Calculated properties

formula  system  method  remark  adsorption-induced vacuum level shift ΔE_vac (relative to the surface without adsorbate) [eV]
a-SiO2 with OH coverage of 4.1 nm⁻²  intact adsorbed NH3, adsorbate coverage of 0.69 per nm²  r2SCAN on r2SCAN+rVV10 geometries  one small patch, and a learned potential made the glass; the surface is metastable, as it has a lower form  -0.03